orthorhombic radium strontium cadmium antimonide (RaSrCdSb2) (No. 36), tellurium dopant on an antimony site (Te_Sb) (8-fold site), substituted fraction x = 1/12
functional: DFT-HSE06
calculated largest Eg near the Fermi energy: 0.856 eV
calculated HOMO-LUMO energy gap ΔEHL: 0.000 eV

BaPtIn5 (P4/mmm), neutral Pt-on-In antisite (3-fold site), 28-atom cell, from the pure elements
functional: DFT-PBEsol
energy of formation: 0.7 eV

tetragonal Ag2 Cu1 S4 Sb1 (No. 121), tellurium dopant on a sulfur site (Te_S), substituted fraction x = 1/16
functional: mBEEF
DOS near EF (about ±0.4 eV): 0.170 states/eV per atom

Ti3Ag4 (I4/mmm)
functional: DFT-HSE06
magnetic moment per atom: 0.1 μB per atom